Computed values

PdRhSe4 in P2/m was studied in r2SCAN, where its E_form equals -0.4 eV/atom.